Computed values

Task: estimate the rev-vdW-DF2 result for CH$_2$NH(ads) on Rh(111).
Answer: smallest bond length between C of the adsorbate and Rh of the surface 2.08 Å, smallest bond length between N of the adsorbate and Rh of the surface 2.06 Å, d(C–H) in the adsorbate 1.10 Å, d(C–N) in the adsorbate 1.44 Å and d(N–H) in the adsorbate 1.03 Å